Simulation summary

compound; space group; system; functional; theoretical VBM–CBM gap [eV]
AgAl; C2/m; -; HSEsol; 0.00
tetragonal TaNbWMo(110) surface; P4mm; 6.8 Å film; vdW-DF-C09; 0.00
tetragonal Sc₅Se₄S(100) surface; I4/m; 8.5 Å film; HISS+SOC; 0.00
CaMgS₂; -; thin film exposing the (001) face, about 8 Å thick (on the ordered crystal's own axes); PBEsol; 3.09